Computed values

- Ta3Nb3Sn2 (space group R32), (02-21)-oriented surface: r2SCAN meta-GGA work function 4.00 eV
- holmium aluminate perovskite: HSE06 hybrid DFT density 7.94 g/cm³, energy above competing phases 4 meV/atom
- Cr2Pt2AlGe (space group P-6m2): r²SCAN+DMFT at 600 K with a fixed double counting resistivity's change with a tenth of the assumed scattering rate 8 %, paramagnet's power factor at 600 K by DMFT 0.1 μW/(cm K²), paramagnet's electronic thermal conductivity at 600 K by DMFT 12.2 W/(m K)
- Bi3TaO7 (space group P-1): r²SCAN+rVV10 formation energy -1.93 eV/atom
- La2W2O9 (space group P-1), (120)-oriented surface: r2SCAN meta-GGA surface energy 0.68 J/m2
- SbAsSe3 (space group Pnma), (001) surface: r²SCAN+rVV10 ionization energy 5.39 eV
- Hf2ZnN (space group P6_3/mmc), (0001)-oriented surface: r2SCAN meta-GGA surface energy 1.74 J/m2
- Mg2InSn3 (space group Cmmm), (061) surface: r2SCAN meta-GGA (remark: perhaps lowered by a distortion) surface energy 0.38 J/m2
- MgHg2Te3 (space group Cc): AMSET without the carriers' screening of phonons (r²SCAN's bands fitted to HSE06's, with spin-orbit coupling) share of polar phonons in the pure crystal's scattering of electrons at 900 K 96 %, ratio of the best axis's peak power factor with electrons at 900 K by AMSET to the worst axis's at that doping 1.0, peak power factor with electrons at 900 K by AMSET along the best axis 3.8 μW/(cm K²), conductivity with 10¹⁹ electrons per cm³ at 900 K by AMSET 165 S/cm, mobility with 10¹⁹ electrons per cm³ at 900 K by AMSET 103 cm²/(V s)
- LiSrCu (space group Pnma), (112)-oriented surface: r2SCAN meta-GGA surface energy 0.57 J/m2
- HoTe (holmium monotelluride) (space group Pm-3m): r²SCAN+rVV10 (remark: 4f moments left out) net magnetic moment 0.36 μB/atom
- BaY2O4 (barium yttrium oxide) (space group Pnma): evGW0 calculated band gap 5.72 eV